Computed values

formula; space group; functional; result
Al1 In1 Te3; #9; r²SCAN; "lattice thermal conductivity along the a axis at 300 K from the Boltzmann transport equation with r2SCAN 2.60 W/mK; κ_L along b at 300 K (r2SCAN, phonon BTE) 1.91 W/mK; c-axis lattice thermal conductivity at 300 K from the Boltzmann transport equation with r2SCAN 3.01 W/mK; cutoff MFP giving half of the total lattice thermal conductivity at 300 K by the BTE with the r2SCAN meta-GGA 74.4 nm; κ_L (avg., isotopically pure, 300 K, r2SCAN-BTE) 2.48 W/mK; relative weight of four-phonon processes in the scattering of heat-conducting phonons at 300 K (r2SCAN Boltzmann transport) 11.6 %"
Au1 Te4 Y5; #87; r2SCAN+rVV10; mean atomic volume 29 Å^3/atom
Cu2 Rb1 S4 V1; #40; Boltzmann equation in the hybrid HSE06; "proportion of lattice thermal conductivity due to interband phonon tunnelling at 300 K (Boltzmann transport, HSE06) 25.99 %; ratio of maximum to minimum directional lattice thermal conductivity at 300 K from the Boltzmann transport equation with HSE06 3.61; smallest principal value of the HSE06 BTE lattice thermal conductivity tensor at 300 K 0.21 W/mK; average fractional linewidth Γ/ω at T = 300 K from the HSE06 phonon BTE 6.28 %; HSE06 lattice thermal conductivity κ_lat at 300 K, averaged over x, y and z 0.458 W/mK"
Bi1 Cl1 Te1; #186; r2SCAN+rVV10; net magnetic moment μ 0.0 μB/atom